Calculated properties

When the surface reaction SiHCl2_ads → SiCl2_ads + H_ads on tetragonal MoSi2(110) terminated by both Mo and Si atoms is calculated with RPBE//rev-vdW-DF2 (remark: not checked against measurements), the energy change of the surface reaction, each species adsorbed on its own is -0.12 eV.

We ran RPBE//rev-vdW-DF2 on Br atom transfer from adsorbed SiBrCH3 to the Si-terminated Mo5Si3(110) surface, leaving SiCH3* (remark: not checked against measurements) and found that its energy change of the surface reaction, each species adsorbed on its own is -0.41 eV.

When the reaction Ta(NH2)Cp2* + H* → Ta(NH2)(Cp)* + CpH* on N-terminated ε-TaN(10-11) is calculated with rev-vdW-DF2 (remark: this method puts whole depositions too far uphill), the energy change of the surface reaction, each species adsorbed on its own is -0.39 eV.

We ran rev-vdW-DF2//r2SCAN+rVV10 on the reaction O-H* + O-GeI3* → (O)2GeI2* + HI (later ligand exchange; following O-H* + GeI4 → O-GeI3* + HI; the grafted Ge is bonded to one O of the surface) on OH-terminated amorphous SiO2 (4.1 OH/nm²) (1.45 nm² cell) (remark: not checked against measurements; one patch of a glass that a learned potential made) and found that its reaction energy to the separated products is 1.07 eV, its E_rxn, adsorbed final state, no desorption is 0.78 eV and its desorption energy of the gaseous product is 0.29 eV.

When the reaction Al(CH3)(Cp)* → Al(Cp)* + CH3* on Al-terminated NiAl(100) is calculated with r2SCAN+rVV10//rev-vdW-DF2 (remark: this method puts whole depositions too far uphill; an adsorbate's ring lies on the surface, and has nearly left its metal), the energy change of the surface reaction, each species adsorbed on its own is -0.47 eV.

We ran optB88-vdW//rev-vdW-DF2 on the surface reaction HCl* + O* → OH* + Cl* on the Si/Ti-terminated Ti5Si3(0001) surface (remark: not checked against measurements; the program warned about an electronic state; an adsorbed atom has sunk below the surface) and found that its energy change of the surface reaction, each species adsorbed on its own is -1.15 eV.

When CH3CH2OH(ads) → CH3CHOH(ads) + H(ads) on Ir(111) at a PF3 precoverage of 2.9 nm⁻² (1.03 nm² cell) is calculated with RPBE//rev-vdW-DF2 (remark: not checked against measurements), the energy change of the surface reaction, each species adsorbed on its own is 0.11 eV.

When the reaction N-SiHCl2* + N → N-SiCl2* + NH (hydrogen abstraction by a radical; following N-H* + SiHCl3 → N-SiHCl2* + HCl; the grafted Si is bonded to one NH of the surface) on β-phase Si3N4(0001) at coverages of 6.0 NH2 nm⁻² and 6.0 NH nm⁻² (1.50 nm² cell) is calculated with r2SCAN+rVV10 (remark: not checked against measurements), the reaction energy from separated reactants to separated products is 0.31 eV, the energy of reaction with all products still adsorbed, relative to the isolated reactants is 0.09 eV and the desorption energy of the gas-phase product is 0.22 eV.

When decomposition of adsorbed CHCHCCHCHCHCCO to adsorbed CHCHCCHCHCHC and adsorbed CO on the Rh(100) surface is calculated with r2SCAN+rVV10//rev-vdW-DF2 (remark: not checked against measurements), the energy change of the surface reaction, each species adsorbed on its own is -0.75 eV.

We ran r2SCAN+rVV10//rev-vdW-DF2 on Si3H8* dissociation into SiH3SiHSiH3* and H* on Si-terminated NbSi2(10-12) with 9.1 preadsorbed Cl atoms per nm² (1.53 nm² cell) (remark: not checked against measurements; the surface itself rearranges; an adsorbed state may be short-lived; it may split as it lands; the layer rearranges into a lower form than its reference; the layer rearranges into a higher form than its reference, and a lower one may exist; the layer has a lower arrangement that the search missed; the search may have missed a lower arrangement of the layer; may include a further rebuilding of the surface) and found that its energy change of the surface reaction, each species adsorbed on its own is 0.19 eV.

We ran RPBE//rev-vdW-DF2 on the reaction HF* → F* + H* on Si-terminated HfSi(210) (axes b < c < a) (remark: not checked against measurements) and found that its energy change of the surface reaction, each species adsorbed on its own is -1.29 eV.

When the reaction Ti(N(CH3)2)2Cl2* + H* → Ti(N(CH3)2)Cl2* + HN(CH3)2* on Si/Ti-terminated C54-TiSi2(131) (axes a < b < c) is calculated with r2SCAN+rVV10//rev-vdW-DF2 (remark: this method puts whole depositions too far uphill), the energy change of the surface reaction, each species adsorbed on its own is -1.14 eV.

When the loss of one F atom from adsorbed RuF4 to the Al/Ru-terminated RuAl(110) surface, leaving RuF3* and F* is calculated with optB88-vdW//rev-vdW-DF2 (remark: this method puts whole depositions too far uphill), the energy change of the surface reaction, each species adsorbed on its own is -0.52 eV.

We ran r2SCAN+rVV10 on the etch step (*Si)3CH + O(g) → (*Si)3C• + OH(g) (O• taking H) on 4H-SiC(000-1), with one H on each top C atom (0.98 nm² cell) (remark: not checked against measurements; its electronic state is in doubt; on the hexagonally stacked one of this polytype's two terraces) and found that its energy of the adsorbed products relative to the separated reactants, before desorption is -0.74 eV and its product desorption energy is 0.42 eV.

We ran RPBE//r2SCAN+rVV10 on the reaction In(CH3)2* → InCH3* + CH3* (decomposition of an adsorbed fragment; the group's CH3 moves to a surface Ge atom that is three or more bonds from its site, and its In atom bonds to a surface Ge atom that is two bonds from its site) at the two atoms of one dimer (Ge-In(CH3)2 and Ge-CH3) on clean Ge(001)-(2×1) apart from the reaction site (2.56 nm² cell) (remark: not checked against measurements; the reference surface relaxed to a lower form) and found that its ΔE_rxn is -0.52 eV and its reaction energy for forming the product at the most favourable site found is -0.81 eV.

When the reaction H2* → 2 H* on Al-terminated D023-ZrAl3(110) is calculated with rev-vdW-DF2 (remark: not checked against measurements), the energy change of the surface reaction, each species adsorbed on its own is -0.50 eV.

When SiH3Cl* → SiH3* + Cl* on tetragonal WSi2(112), Si-terminated, 4.8 CH3 nm⁻² precoverage (1.24 nm² cell) is calculated with rev-vdW-DF2 (remark: not checked against measurements), the energy change of the surface reaction, each species adsorbed on its own is 0.30 eV.

We ran r2SCAN+rVV10 on the reaction Zr-O + HBr → Zr-Br + H-O of one molecule with one Zr-O bond in amorphous-phase Zr2Al2O7 (at one 2.11 Å bond picked as typical, with the attacked Zr bonded to 7 O, and the leaving O to 1 Al and 2 Zr at angles of 107° and 115° to the bond) (remark: this method missed its lab check on reaction energies; a learned potential made the glass; other bonds change too; the search is unsure in glasses with a metal; the molecule falls apart with no barrier; the attacked bond doesn't fully break) and found that its reaction energy relative to the gas-phase molecule and the pristine glass (negative = exothermic) is 2.88 eV.

When the reaction Hf(HN(CH3)2)CpN* → HfCpN* + HN(CH3)2* on Hf/N-terminated HfN(100) is calculated with r2SCAN+rVV10//rev-vdW-DF2 (remark: this method puts whole depositions too far uphill), the energy change of the surface reaction, each species adsorbed on its own is -0.45 eV.

We ran RPBE//rev-vdW-DF2 on the reaction Mo(NH)(PF3)* → MoN(PF3)* + H* on Mo/N-terminated β-Mo2N(001) (remark: this method puts whole depositions too far uphill; a ligand is bound by another atom than usual) and found that its energy change of the surface reaction, each species adsorbed on its own is 0.14 eV.

We ran RPBE//r2SCAN+rVV10 on the reaction H* + H* → H2(g) (recombinative desorption) at a threefold atom at the trench's edge and the dimer atom that it bears (In-H and As-H) on β2(2×4) InAs (001) slab with an otherwise bare surface (2.96 nm² cell) (remark: not checked against measurements) and found that its reaction energy to the separated products is -0.29 eV, its E_rxn, adsorbed final state, no desorption is -0.26 eV and its desorption energy of the gaseous product is -0.03 eV.

When the reaction Si(CH3)3(N(C(CH3)(NCH3))(CH3))* → Si(CH3)2(N(C(CH3)(NCH3))(CH3))* + CH3* on Ni(111) is calculated with rev-vdW-DF2 (remark: not checked against measurements), the energy change of the surface reaction, each species adsorbed on its own is -0.81 eV.

When the surface reaction CH3CH2OH_ads → CH3CH2O_ads + H_ads on Mo(110) with 8.9 × 10¹⁴ cm⁻² of preadsorbed Cl (1.12 nm² cell) is calculated with RPBE//rev-vdW-DF2 (remark: not checked against measurements; the layer rearranges into a higher form than its reference, and a lower one may exist), the energy change of the surface reaction, each species adsorbed on its own is 0.68 eV.

We ran r2SCAN+rVV10//rev-vdW-DF2 on the surface step IrCl(CO)(ads) → IrCl(ads) + CO(ads) on Al/Ir-terminated IrAl(110) with a preadsorbed I coverage of 4.9 nm⁻² (1.02 nm² cell) (remark: this method puts whole depositions too far uphill) and found that its energy change of the surface reaction, each species adsorbed on its own is -0.36 eV.

We ran optB88-vdW//rev-vdW-DF2 on EtCp–SiH3 bond breaking, cyclo[C(CH2CH3)(SiH3)CHCHCHCH]* → (EtCp)* + SiH3*, on Ni/Si-terminated NiSi (010) (lattice parameters b < a < c) (remark: not checked against measurements; a pose with a barely broken bond is lower) and found that its energy change of the surface reaction, each species adsorbed on its own is -0.27 eV.

When SiCl2* dissociation into SiCl* and Cl* on Si-terminated Mo3Si(110) with 14.8 preadsorbed F atoms per nm² (1.35 nm² cell) is calculated with optB88-vdW//rev-vdW-DF2 (remark: not checked against measurements; the surface itself rearranges; the layer rearranges into a lower form than its reference; the layer rearranges into a higher form than its reference, and a lower one may exist; the layer has a lower arrangement that the search missed; may include a further rebuilding of the surface), the energy change of the surface reaction, each species adsorbed on its own is 0.07 eV.

We ran rev-vdW-DF2 on r2SCAN+rVV10 geometries on the reaction Ga-O + HCl → Ga-Cl + H-O of one molecule with one Ga-O bond in amorphous InGaZnO4 (at one 1.87 Å bond picked for a low transition state, with the attacked Ga bonded to 5 O, and the leaving O to 2 Ga and 1 Zn at angles of 115° and 123° to the bond) (remark: the same calculation in r2SCAN+rVV10 missed its lab check on reaction energies; a learned potential made the glass; other bonds change too; the search is unsure in glasses with a metal; the molecule falls apart with no barrier; the attacked bond doesn't fully break; includes a lasting rearrangement of the glass) and found that its reaction energy relative to the gas-phase molecule and the pristine glass (negative = exothermic) is -0.13 eV.

When the reaction CH3CH(CH3)CH3* → CH3CH(CH2)CH3* + H* on Al-terminated Ni2Al3(10-11) is calculated with optB88-vdW//rev-vdW-DF2 (remark: not checked against measurements), the energy change of the surface reaction, each species adsorbed on its own is -0.42 eV.

We ran HSE06-D3(BJ)//r2SCAN+rVV10 with a ωB97M-V cluster correction on the etch step (*Si)SiCl3 + *Ge-Cl → *Si-*Ge + SiCl4(g), where the two that stay were already bonded before the step (SiCl4 leaving, with a neighbour's Cl; once the site has reacted with 2 Cl2) on Si0.5Ge0.5(100)-(2×1):Cl (one Cl per dimer atom) (at the Si that starts bonded to Cl at 2.05, Cl at 2.05, Cl at 2.06 and Si at 2.46 Å, whose 2.46 Å bond breaks, 1.22 nm² cell) (remark: r2SCAN+rVV10 missed its lab check on desorption; includes the strain of a crowded layer; may include the relief of strain in an etched pit; one random arrangement of the alloy) and found that its reaction energy to separated products is -0.84 eV.

When the reaction HCl(g) → Cl* + H* (dissociative adsorption; Cl goes to the In adatom and H to the In rest atom) at an adatom and the nearest rest atom (bare In and bare In) on clean InN(0001) with a 2×2 In-adatom reconstruction (1.30 nm² cell) is calculated with rev-vdW-DF2//r2SCAN+rVV10 (remark: not checked against measurements; its electronic state is in doubt; the path was followed in a higher electronic state), the reaction energy with the separated reactants as the zero of energy, to the product is -1.52 eV.

When the reaction Cu(acac)2* → Cu(CH3C(O)CHC(CH2)O)(acac)* + H* on Al/Cu-terminated η2-CuAl(001) (axes b < c < a) (acac: acetylacetonate) is calculated with optB88-vdW//rev-vdW-DF2 (remark: this method puts whole depositions too far uphill), the energy change of the surface reaction, each species adsorbed on its own is -0.86 eV.

We ran RPBE//r2SCAN+rVV10 on the ligand transfer F* + HCOOH → HCOO* + HF, which hands HCOO to a top Zr atom (originally bonded to 5 F and 3 O) on fluorinated monoclinic ZrO2(-111), with 18.0 F per nm² (1.33 nm² cell) (remark: not checked against measurements; the product has a lower form; the starting site has a lower form; the surface is metastable, as it has a lower form) and found that its reaction energy from the separated reactants to the separated products is 0.99 eV and its product desorption energy is 0.12 eV.